We ran HSE06 hybrid DFT on the C–C complex (C_O–C_O) in β-gallium oxide (charge -1, spin 1/2, on the O site with 3 Ga at a mean 1.87 Å and the O site with 3 Ga at a mean 1.87 Å, about C2h symmetry, nucleus: Ga with 5 O at 1.96 to 2.25 Å and 1 C at 1.99 Å, 1.99 Å from the atom with the most spin, mean of 2 alike) (remark: the isotropic part lacks core polarization) and found that its Fermi contact term for ⁶⁹Ga is -87.7 MHz and its b(⁶⁹Ga) (axial hf term, A∥ = a + 2b) is 1.60 MHz.
We ran PBEsol on HSE06 geometries on a Pt substitutional on Ga (Pt_Ga) in IGZO (P2/m) (Ga and Zn ordered in rows, charge +2, spin 1/2, about C1 symmetry, nucleus: Ga with 5 O at 1.85 to 2.17 Å, 3.42 Å from the atom with the most spin) (remark: the isotropic part lacks core polarization) and found that its Fermi contact term for ⁶⁹Ga is 35.5 MHz and its b(⁶⁹Ga) (axial hf term, A∥ = a + 2b) is 5.70 MHz.
We ran r2SCAN on HSE06 geometries on the Mg–vacancy complex (Mg_Ga–V_N) in wurtzite gallium nitride (P6_3mc) (charge +1, spin 1/2, about Cs symmetry, nucleus: Ga with 4 N at 1.93 to 1.98 Å, 3.06 Å from the atom with the most spin, mean of 2 alike, the higher in isotropic coupling's size of 2 such) (remark: this charge is never the stable one; rough, as it's sensitive to the k-mesh; the isotropic part lacks core polarization; in a test radical the isotropic part was over 25% off the all-electron value) and found that its Fermi contact term for ⁶⁹Ga is 27.6 MHz and its b(⁶⁹Ga) (axial hf term, A∥ = a + 2b) is 1.85 MHz.